Simulation summary

r²SCAN predicts that Ni4Si(110) in I4/m (spin polarization neglected) has a specific surface energy of 2.44 J/m². r2SCAN+D4 gives the (11-20) surface of GeSi4H2 in P3m1 a specific surface energy of 1.34 J/m². r²SCAN gives Hf4Ir2Pd2Sn2SbAs(01-18) in R3m (remark: may be polar) a specific surface energy of 1.93 J/m². r2SCAN+rVV10 predicts that CaMg26O27(100) in Fm-3m has a specific surface energy of 1.18 J/m². r²SCAN predicts that FePd6Cu(111) in Fm-3m has a specific surface energy of 1.53 J/m². r²SCAN predicts that Zr6Ta2C7(100) in Fm-3m has a specific surface energy of 1.69 J/m². r²SCAN gives Sc4InN3(10-11) in P63/mmc a specific surface energy of 1.58 J/m². r2SCAN+rVV10 predicts that KAg2SbS4(100) in I-42m has a specific surface energy of 0.32 J/m². r2SCAN+rVV10 gives Sc3Ge6SbTe12(102) in P-1 a specific surface energy of 0.44 J/m². r2SCAN+rVV10 gives Ca3Sc8Ga3S16(0001) in R-3m a specific surface energy of 0.19 J/m². r²SCAN predicts that KGaTiO4(100) in I-4 has a specific surface energy of 0.80 J/m². r²SCAN predicts that KNaB2Te2O10(110) in Pna21 has a specific surface energy of 0.84 J/m². r²SCAN predicts that Hf3Pt(321) in Pm-3n has a specific surface energy of 1.87 J/m². r²SCAN predicts that NbV3O10(100) in P21 has a specific surface energy of 0.55 J/m². r2SCAN+rVV10 predicts that the (11-20) surface of LiSc6RuI12 in R-3 has a specific surface energy of 0.21 J/m². r²SCAN predicts that tetragonal diiron boride(101) in I4/mcm has a specific surface energy of 2.63 J/m².